DFT results

r2SCAN predicts that Tc$_{5}$Sr$_{4}$O$_{15}$ (P4/m) has a modulus of rigidity (G) of 91 GPa and a Young's modulus of elasticity of 236 GPa.
r2SCAN gives AlWO4 (Cmmm) (no spin) a modulus of rigidity (G) of 153 GPa and a Young's modulus of elasticity of 383 GPa.
In experiments on FeAl2O4 (hercynite spinel, Fd-3m), the shear modulus is 84 GPa. r2SCAN+U+rVV10 predicts that ferrous aluminate (I4$_{1}$/amd) has a modulus of rigidity (G) of 85 GPa and a Young's modulus of elasticity of 224 GPa.
r2SCAN+U gives Fe$_{4}$Si$_{5}$O$_{44}$P$_{11}$ (P1) a modulus of rigidity (G) of 38 GPa and a Young's modulus of elasticity of 92 GPa.
r2SCAN+U predicts that SnFeNiAgO$_{5}$ (Cmc2$_{1}$) has a modulus of rigidity (G) of 42 GPa and a Young's modulus of elasticity of 116 GPa.
r2SCAN predicts that ZnIrRh$_{2}$MgY (P3m1) has a modulus of rigidity (G) of 53 GPa and a Young's modulus of elasticity of 142 GPa.
r2SCAN predicts that Al$_{8}$MnB$_{18}$ (R$\bar{3}$m) has a modulus of rigidity (G) of 124 GPa and a Young's modulus of elasticity of 307 GPa.
r2SCAN predicts that Sc$_{2}$Sr$_{3}$Si$_{3}$O$_{12}$ (Ia$\bar{3}$d) has a modulus of rigidity (G) of 79 GPa and a Young's modulus of elasticity of 200 GPa.